Simulation summary

| formula | space group | theory | result | experimental value |
|---|---|---|---|---|
| RbFeP2O7 | P21/c | r²SCAN+U | formation energy -2.41 eV per atom | - |
| Sb2Te3 | C2/m | HSE06 hybrid DFT | computed band gap 0.52 eV | Sb2Te3 (rhombohedral, R-3m): band gap 0.3 eV |
| MgHfZn2 | P4/mmm | r2SCAN meta-GGA | quadrupole coupling size (Hf) 879 MHz; highest NQR line (Hf) 188 MHz; field gradient Vzz (Zn) -0.88 ×10²¹ V/m²; field gradient's asymmetry (Zn) 0.00; quadrupole coupling size (Zn) 2.58 MHz; highest NQR line (Zn) 0.775 MHz | - |
| BaSrYWO6 | P-1 | r²SCAN+U | energy above hull 28 meV/atom; density 6.80 g/cm³ | - |